| crystal | symmetry | case | method | remark | result |
|---|---|---|---|---|---|
| cubic nickel monoaluminide | Pm-3m, No. 221 | F at a vacancy trap on the Al sublattice, F next to 2 Al, one Ni atom moved from its own site to a site of Al | r2SCAN | rough, from a coarse k-mesh | defect relaxation volume -0.6 Å^3 |
| cubic copper | Fm-3m, No. 225 | W impurity on the (100) surface, unreconstructed, with the step along [011], on the vicinal (9 -1 1) surface with terraces 11.4 Å wide, one W per 7.6 Å of step | r²SCAN+rVV10 on rescaled PBEsol geometries | not checked against measurements; a single point with large forces left, so relaxing it would change the energy; relaxed with another moment than this method's | step binding energy (most stable step site vs. most stable terrace site, positive if the step is favored) 0.65 eV; change in step energy per unit length on moving W from the terrace to the step -86 meV/Å; base-10 logarithm of the occupation of the most favourable step site relative to the most favourable terrace site (dilute Boltzmann approximation, 25 °C) 11.0; base-10 logarithm of the occupation of the most favourable step site relative to the most favourable terrace site (dilute Boltzmann approximation, 200 °C) 6.9; base-10 logarithm of the occupation of the most favourable step site relative to the most favourable terrace site (dilute Boltzmann approximation, 400 °C) 4.9 |
| a 4-atom In cluster on monolayer h-BN | - | lowest flat-lying form | r²SCAN+rVV10 | - | shortest In-In internuclear distance in the cluster 2.95 Å; distance to the nearest surface N atom 3.35 Å; Bader charge transfer from the cluster to the support (positive when the cluster loses electrons) 0.10 e; μ_spin(cluster), Hirshfeld 0.0 μB; E_adh (vs. isolated cluster at its as-adsorbed geometry, positive if bound) 0.72 eV |
| initially bare amorphous HfO2, after adsorbing 10.0 HBr per nm² | - | reaction HBr(g) → HBr(surface, split or whole), 1.20 nm² cell | RPBE//r²SCAN+rVV10 | not checked against measurements; a rebuilt layer, which a real surface needn't reach; one patch of a glass that a learned potential made | mean energy change of the reaction on going from zero to this coverage -0.51 eV; coverage-averaged reaction energy, 7.5 nm⁻² → this coverage -0.09 eV |
| Cr–Kr pair (neutral atoms, isolated) | - | lowest electronic state found, relative to the separate atoms | scalar-relativistic CCSD(T) | not checked against measurements; less sure, as one determinant describes the pair poorly | V(r = 1.5 Å) 17.01 eV; V(r = 1.6 Å) 11.64 eV |
| otherwise Cl-passivated Si(001)-2×1 surface | - | reaction Si2H6(g) → Si2H5* + H* (dissociative adsorption) at the two atoms of one dimer (bare Si and bare Si), 2.36 nm² cell | transition-state theory on r²SCAN+rVV10 | this method missed its lab check on barriers | log10(k/s⁻¹) from the adsorbed state at 800 °C 11.3; log10(k/s⁻¹) from the adsorbed state at 1000 °C 11.5 |
| Si0.5Ge0.5(100)-(2×1), with one Cl on each dimer atom | - | etch step (*Ge)GeCl3 + Cl(g) → *Ge• + GeCl4(g) (Cl• breaking the last Ge-Ge back bond; once the site has reacted with 2 Cl2), at a site where one Ge atom starts bonded to Cl at 2.17, Cl at 2.17, Cl at 2.18, Ge at 2.57 Å, 1.22 nm² cell | HSE06-D3(BJ)//r²SCAN+rVV10 with a CCSD(T) cluster correction | not checked against measurements; includes the strain of a crowded layer; one random arrangement of the alloy; without the halogen atom's spin-orbit coupling | adsorption energy E_ads prior to reaction, with negative values for exothermic adsorption -0.12 eV |
| amorphous SiO2 with 4.1 OH per nm² | - | reaction O-H* + Ta(NtBu)(NMe2)3 → O-Ta(NtBu)(NMe2)2* + HNMe2 (Ta(NtBu)(NMe2)3 = (tert-butylimido)tris(dimethylamido)tantalum), 1.45 nm² cell | rev-vdW-DF2//r²SCAN+rVV10 | r2SCAN+rVV10 missed its lab check on barriers; a lower path may exist; one patch of a glass that a learned potential made; the saddle may be that of another motion; the slab has a lower form | activation barrier from the adsorbed state 0.11 eV; transition-state level, with the zero of energy at the separated reactants -1.20 eV |